Q: What does rev-vdW-DF2 give for CH3C(CH)(CH3)NH2 adsorbed on the Cu(111) surface?
A: The shortest C-Cu distance (adsorbate C, surface Cu) is 1.99 Å, the shortest N-Cu distance (adsorbate N, surface Cu) is 2.08 Å, the longest C-C bond length in the adsorbate is 1.54 Å and the carbon–nitrogen bond length in the adsorbate is 1.51 Å.